Crystal & Space group & Case & Functional & Remark & Result \\
\hline
(101)-oriented alpha-cristobalite SiO2 with 4.9 Q3 Si-OH surface sites per nm² & - & band of the bend of OH bonded to Si (the 3rd highest in wavenumber of 3 such; 3 modes per cell) at the reacting site before the step Hf-O-H* + HfCl4 → Hf-O-HfCl3* + HCl (earlier: HfCl4 binds at O-H and loses Cl as HCl, then H2O replaces the grafted group's Cl with OH, releasing HCl (three times)), 1.6 nm² cell & rev-vdW-DF2 & not checked against measurements; less sure, as it couples to atoms that were held & IR intensity per cell from the dynamic dipole normal to the surface 77 km/mol \\
interstitial B at the Σ5 symmetric tilt grain boundary (210)[001] in Al3Sc with the L12 (Cu3Au) structure & - & one solute atom per 1.12 nm² & RPBE & not checked against measurements & Rice-Wang ΔW_sep per solute, most favorable free-surface site on either side of the fracture (< 0 embrittling) -0.18 eV \\
YF3(010) surface & - & reaction Y* + 3 F* + Ga(NMe2)3(g) → Y vacancy + YF2(NMe2)(g) + GaF(NMe2)2(g) at a top Y atom (originally bonded to 8 F), 1.66 nm² cell & r2SCAN+rVV10 & this method missed its lab check on which materials etch & overall reaction energy, normalized per atom removed 7.22 eV \\
amorphous In-Zn-O with In:Zn = 1:5 & - & Zn atom (bonded to 4 O at 1.88 to 2.08 Å) (the lower in coupling of 2 such), defect-free, quenched sample 1 & r2SCAN with semicore states & such values missed their lab check; a learned potential made the glass & electric quadrupole interaction constant C_Q(⁶⁷Zn) -30.8 MHz \\
an isolated pair of neutral Ti and Cr atoms & - & lowest electronic state found, head-on collision, by centre-of-mass energy & scalar-relativistic PBE0 & not checked against measurements & turning-point distance for a collision energy of 1 eV 1.567 Å; turning-point distance for a collision energy of 3 eV 1.441 Å; turning-point distance for a collision energy of 10 eV 1.281 Å; turning-point distance for a collision energy of 30 eV 1.103 Å; turning-point distance for a collision energy of 100 eV 0.881 Å; turning-point distance for a collision energy of 300 eV 0.690 Å \\
gas-phase reaction TiCl3(acac) → TiCl3 + acac & - & acac: acetylacetonato & a collision-limit estimate on ωB97M(2)//PBE0-D3(BJ) & not checked against measurements & log10 of the upper limit to the high-pressure-limit rate constant (s⁻¹) at 200 °C -20.9; log10 of the upper limit to the high-pressure-limit rate constant (s⁻¹) at 300 °C -13.6; log10 of the upper limit to the high-pressure-limit rate constant (s⁻¹) at 400 °C -8.6 \\
Cu-for-W substitution at the CSL interface of tetragonal WSi2(110) and TiN(111) (Ti-terminated) & - & substituting on the most compressed W site, one solute atom per 0.71 nm², matched at 4:9 surface cells, rotated by 0.2°, TiN strained by 1.2% and 0.4% & r2SCAN & not checked against measurements; an idealized interface, with no sites tried inside the TiN & impurity segregation energy with respect to a substitutional lattice site in bulk WSi2 (negative if bound) -0.11 eV \\
(110)-oriented Mo3Si surface & #223 & outer planes as cut: Mo2/Mo2/Mo2/Si2 at depths of 0.0/0.9/1.7/2.6 Å & r2SCAN+rVV10//rev-vdW-DF2 & not checked against measurements & surface energy γ (at mid-range chemical potentials) 3.88 J m⁻² \\
beta-Si3N4 & #176 & Se-on-N substitution (SeN), 2c (on the threefold axis) N site, charge +1, no free-carrier scattering, 1e20 defects/cm³ & HSE06 (partly with r2SCAN force constants) + T-matrix and Boltzmann transport & the same calculation in r2SCAN missed its lab check on dopants that give free carriers; the defect's scattering is probably a little low; this method makes the pure crystal's conductivity far too high & 300 K lattice thermal conductivity k⊥c 63.5 W/mK; c-axis lattice thermal conductivity κL at 300 K 131 W/mK \\
ZrF4 in amorphous form & - & reaction Zr* + 4 F* + 4 HCl(g) → Zr vacancy + ZrCl4(g) + 4 HF(g) at a top Zr atom (originally bonded to 6 F), 1.39 nm² cell & ωB97M-V//r2SCAN+rVV10 & r2SCAN+rVV10 missed its lab check on which materials etch; one site of one small amorphous model & overall reaction energy, normalized per atom removed 3.85 eV \\
surface reaction CO2* → CO* + O* on the Si-terminated PtSi(011) surface (axes b < a < c) & - & - & rev-vdW-DF2 & not checked against measurements; the surface itself rearranges & reaction energy for separately adsorbed reactants and products 0.21 eV \\
gaseous Sn(OH) & - & name: hydroxotin & ωB97M-V//ωB97X-D3(BJ) & - & cation relaxation energy (E_relaxed − E_neutral geometry) -0.17 eV; E(anion, optimized) − E(anion, neutral geometry) -0.09 eV \\